Computed values

According to GGA-PBEsol, tetragonal Fe4Co(110) surface (I4/m, No. 87) (4.4 Å thick layer) has a nearest-neighbor distance averaged over all atoms of 2.382 Å, a slab thickness d between the centres of the outermost atoms of 3.415 Å and a smallest interatomic separation of 2.361 Å.